Task: estimate the HSE06 on r2SCAN geometries result for a Ga atom (bonded to 4 O; 3.32 Å from the defect) at interstitial H (charge +1; as a hydroxyl; nearest metals In at 2.5 Å, Zn at 2.5 Å, Zn at 2.5 Å, Ga at 2.9 Å and In at 3.2 Å) in amorphous In-Ga-Zn oxide (In:Ga:Zn = 1:1:2) (remark: such values missed their lab check; a learned potential made the glass; the sign means little, as η is near 1).
Answer: quadrupole coupling C_Q of ⁷¹Ga 14.0 MHz

Q: What does r²SCAN give for a Ga atom (bonded to 4 O at 1.81 to 1.89 Å) in a-Ga$_{2}$O$_{3}$ (defect-free, quenched sample 1) (remark: such values missed their lab check; a learned potential made the glass)?
A: The quadrupole coupling C_Q of ⁷¹Ga is 19.4 MHz and the field-gradient asymmetry η is 0.28.

Q: What does LAK on r2SCAN geometries give for a Ga atom (bonded to 4 O; 3.80 Å from the defect) at an O vacancy holding one H (charge -1; as H on metal; the missing O was bonded to 1 Ga and 3 Zn; nearest metals Ga at 1.6 Å, Zn at 1.6 Å, Ga at 2.0 Å, Ga at 3.2 Å and Ga at 3.3 Å) in In-Ga-Zn oxide (amorphous, 1:3:2 metal atomic ratio) (remark: such values missed their lab check; a learned potential made the glass; it may ionize in a larger cell; metals trap two of the electrons, and in HSE06 such forms are almost never as stable as charge +1; the sign means little, as η is near 1)?
A: The quadrupole coupling C_Q of ⁷¹Ga is -17.4 MHz.

Task: estimate the r²SCAN result for a Ga atom (bonded to 4 O; 3.35 Å from the defect) at an O vacancy holding one H (charge -1; as H on metal; the missing O was bonded to 1 In and 2 Ga; nearest metals Ga at 1.5 Å, In at 1.6 Å, Ga at 2.3 Å, Ga at 3.3 Å and Zn at 3.6 Å) in In-Ga-Zn oxide (amorphous, 1:4:1 metal atomic ratio) (remark: such values missed their lab check; a learned potential made the glass; metals trap two of the electrons, and in HSE06 such forms are almost never as stable as charge +1; the sign means little, as η is near 1).
Answer: quadrupole coupling C_Q of ⁷¹Ga 14.3 MHz and field-gradient asymmetry η 0.91

Task: estimate the LAK on r2SCAN geometries result for a Ga atom (bonded to 5 O; 2.95 Å from the defect) at interstitial H (charge -1; as a hydroxyl; nearest metals Ga at 2.4 Å, In at 2.5 Å, Ga at 2.8 Å, Ga at 2.9 Å and In at 3.0 Å) in In-Ga-Zn oxide (amorphous, 1:2:1 metal atomic ratio) (remark: such values missed their lab check; a learned potential made the glass; it may ionize in a larger cell; metals trap two of the electrons, and in HSE06 such forms are almost never as stable as charge +1; includes a lasting rearrangement of the glass).
Answer: quadrupole coupling C_Q of ⁷¹Ga -15.7 MHz

Q: What does LAK on r2SCAN geometries give for a Ga atom (with a share of the trapped electrons; neighbours O at 1.89, 1.93 and 1.93 Å; nearest metal In at 2.64 Å; 3.13 Å from the defect) at interstitial H (charge -1; as a hydroxyl; nearest metals Ga at 2.4 Å, Zn at 2.6 Å, In at 2.8 Å, Ga at 3.1 Å and Zn at 3.3 Å) in a-InGaZnO$_{4}$ (remark: such values missed their lab check; a learned potential made the glass; metals trap two of the electrons, and in HSE06 such forms are almost never as stable as charge +1; includes a lasting rearrangement of the glass)?
A: The quadrupole coupling C_Q of ⁷¹Ga is -20.9 MHz and the field-gradient asymmetry η is 0.53.

Q: What does LAK on r2SCAN geometries give for a Ga atom (bonded to 4 O; 2.34 Å from the defect) at interstitial H (charge -1; as H on metal; nearest metals Zn at 1.8 Å, In at 1.8 Å, Ga at 2.3 Å, Zn at 2.6 Å and In at 3.5 Å) in amorphous In-Ga-Zn oxide (In:Ga:Zn = 3:1:2) (remark: such values missed their lab check; a learned potential made the glass; usually not the lowest form at this charge)?
A: The quadrupole coupling C_Q of ⁷¹Ga is 19.7 MHz.

Q: What does HSE06 on r2SCAN geometries give for a Ga atom (bonded to 4 O at 1.81 to 1.88 Å) in In-Ga-Zn oxide (amorphous, 2:2:1 metal atomic ratio) (defect-free, quenched sample 5) (remark: such values missed their lab check; a learned potential made the glass)?
A: The quadrupole coupling C_Q of ⁷¹Ga is -16.9 MHz.